[transition-state theory on r2SCAN+rVV10] bare Ru(0001), reaction [CHO2]* + Ru(tmm)(CO)3 → [CHO2]Ru(tmm)(CO)2* + CO (Ru(tmm)(CO)3 = tricarbonyl(trimethylenemethane)ruthenium) at a full inhibitor layer of HCOOH (bound by HCOOH → CHO2* + ½ H2; 7.6 per nm²), 1.57 nm² cell, gas at 10 Pa (remark: not checked against measurements; an unconfirmed saddle; with estimated vibrations): log10(ν / s⁻¹) of the reaction out of the adsorbed state at 250 °C = 12.5, decadic logarithm of the rate coefficient in s⁻¹ for reaction out of the adsorbed state at 250 °C = -10.9
[transition-state theory on r2SCAN+rVV10] clean W(110), reaction Mo(CO)6 → Mo(CO)6* (between the inhibitors) at a full inhibitor layer of isopropanol (bound by iPrOH → C3H7O* + ½ H2; 4.0 per nm²), less one molecule per cell,, 10 Pa gas pressure, 1.48 nm² cell (remark: not checked against measurements; from a constrained structure, not a true saddle; the inhibitors move aside, over an unknown barrier; the top may be a constrained point on the way into the layer; with estimated vibrations): log10(ν / s⁻¹) of the reaction out of the adsorbed state at 250 °C = 13.5, decadic logarithm of the rate coefficient in s⁻¹ for reaction out of the adsorbed state at 250 °C = 6.0
[transition-state theory on r2SCAN+rVV10] amorphous HfO2 with 6.7 OH per nm², reaction O-H* + HfCp(NMe2)3 → O-Hf(C5H5)(NMe2)2* + HNMe2 (HfCp(NMe2)3 = (cyclopentadienyl)tris(dimethylamido)hafnium) at a full inhibitor layer of ethanethiol (bound by EtSH + OH* → C2H5S* + H2O; 3.3 per nm²), less one molecule per cell,, 1.19 nm² cell, gas at 10 Pa (remark: not checked against measurements; a lower path may exist; one patch of a glass that a learned potential made; with estimated vibrations): log10(ν / s⁻¹) of the reaction out of the adsorbed state at 250 °C = 8.1, decadic logarithm of the rate coefficient in s⁻¹ for reaction out of the adsorbed state at 250 °C = -4.6
[transition-state theory on r2SCAN+rVV10] OH-terminated a-WO3 (4.1 OH/nm²) as a model for tungsten native oxide, reaction Ru(dmbd)(CO)3 → C9H9O3Ru* + H* (by C-H scission; Ru(dmbd)(CO)3 = tricarbonyl(2,3-dimethylbutadiene)ruthenium), 10 Pa gas pressure, 1.46 nm² cell (remark: this method missed its lab check on sticking probabilities; one patch of a glass that a learned potential made; with estimated vibrations): log10(ν / s⁻¹) of the reaction out of the adsorbed state at 250 °C = 12.8, decadic logarithm of the rate coefficient in s⁻¹ for reaction out of the adsorbed state at 250 °C = -5.5
[transition-state theory on r2SCAN+rVV10] bare Cu(111), reaction RuO4 → RuO3* + O* at a full inhibitor layer of benzenethiol (bound by PhSH → C6H5S* + ½ H2; 5.4 per nm²), 1.48 nm² cell, gas at 10 Pa (remark: not checked against measurements; from a constrained structure, not a true saddle; the adsorbed precursor is ionized, so this holds only at about one per cell; the top may be a constrained point on the way into the layer; with estimated vibrations): log10(ν / s⁻¹) of the reaction out of the adsorbed state at 250 °C = 12.1, decadic logarithm of the rate coefficient in s⁻¹ for reaction out of the adsorbed state at 250 °C = -22.4
[transition-state theory on r2SCAN+rVV10] a-Si3N4 with an areal density of 4.3 per nm² for NH2 and 4.3 per nm² for NH, reaction [C2F3O2]* + MoCl5 → Cl* + [C2F3O2]MoCl4 at a full inhibitor layer of CF3COOH (bound by CF3COOH + NH2* → C2O2F3* + NH3; 3.4 per nm²), 10 Pa gas pressure, 1.16 nm² cell (remark: not checked against measurements; its edge-sharing tetrahedra may be unusually reactive; one patch of a glass that a learned potential made; the slab has a lower form; with estimated vibrations): log10(ν / s⁻¹) of the reaction out of the adsorbed state at 400 °C = 10.7, decadic logarithm of the rate coefficient in s⁻¹ for reaction out of the adsorbed state at 400 °C = -4.5
[transition-state theory on r2SCAN+rVV10] methylated amorphous SiO2 as a model for SiOCH, with 2.8 Si–CH3 nm⁻² and 1.4 OH nm⁻², reaction O-[C10H23Si]* + Ru(EtCp)2 → O-Ru(EtCp)* + [C10H23Si]EtCp (Ru(EtCp)2 = bis(ethylcyclopentadienyl)ruthenium) at a full inhibitor layer of (dimethylamino)dimethyl(octyl)silane (bound by SiMe2(nOct)(NMe2) + H* → SiC10H23* + C2H7N; 0.7 per nm²), 10 Pa gas pressure, 1.45 nm² cell (remark: not checked against measurements; a higher saddle may lie on the way; from a constrained structure, not a true saddle; one patch of a glass that a learned potential made; the slab may have a lower form; with estimated vibrations): log10(ν / s⁻¹) of the reaction out of the adsorbed state at 250 °C = 13.2, decadic logarithm of the rate coefficient in s⁻¹ for reaction out of the adsorbed state at 250 °C = -21.1
[transition-state theory on r2SCAN+rVV10] clean (100)-oriented TiN surface, reaction BuCCH → C6H10* (in which its C bonds to the surface's N; BuCCH = 1-hexyne), 10 Pa gas pressure, 1.16 nm² cell (remark: this method missed its lab check on sticking probabilities; with estimated vibrations): log10(ν / s⁻¹) of the reaction out of the adsorbed state at 250 °C = 13.2, decadic logarithm of the rate coefficient in s⁻¹ for reaction out of the adsorbed state at 250 °C = 4.2